{"compound": "Na5Mo2F13", "space_group": "C2/m", "method": "r²SCAN+U", "distance to the next valence band of its spin [eV]": 0.00}
{"compound": "tetragonal EuCuSeF", "space_group": "P4/nmm", "method": "DFT-r2SCAN", "distance to the next valence band of its spin [eV]": 0.00, "distance to the valence top of the other spin [eV]": 1.33}
{"compound": "Li3AgNp2S6", "space_group": "C2/m", "method": "DFT-r2SCAN", "distance to the next valence band of its spin [eV]": 0.02}
{"compound": "monoclinic BaAgPuO5", "space_group": "C2/c", "method": "DFT-r2SCAN", "distance to the next valence band of its spin [eV]": 0.14}
{"compound": "trigonal Cs2NiIrO6", "space_group": "P-3m1", "method": "r²SCAN+U", "distance to the next valence band of its spin [eV]": 0.00}
{"compound": "Co2MnS4", "space_group": "Fd-3m", "method": "DFT-r2SCAN", "distance to the next valence band of its spin [eV]": 0.00}
{"compound": "monoclinic RuHCl5", "space_group": "C2/c", "method": "r²SCAN+rVV10", "distance to the next valence band of its spin [eV]": 0.00}
{"compound": "monoclinic CoFeBr6", "space_group": "C2/m", "method": "r²SCAN+U+rVV10", "distance to the next valence band of its spin [eV]": 0.09}
{"compound": "hexagonal GdHCl2", "space_group": "P6_3/mmc", "method": "r²SCAN+rVV10", "distance to the next valence band of its spin [eV]": 0.17}
{"compound": "ZnMnRuO6", "space_group": "P42nm", "method": "r²SCAN+U", "distance to the next valence band of its spin [eV]": 0.00}
{"compound": "orthorhombic MgNiPdO4", "space_group": "Imma", "method": "r²SCAN+U", "distance to the next valence band of its spin [eV]": 0.31}
{"compound": "rhombohedral Na4Dy3PuS8", "space_group": "R-3m", "method": "DFT-r2SCAN", "distance to the next valence band of its spin [eV]": 0.05, "distance to the valence top of the other spin [eV]": 1.45}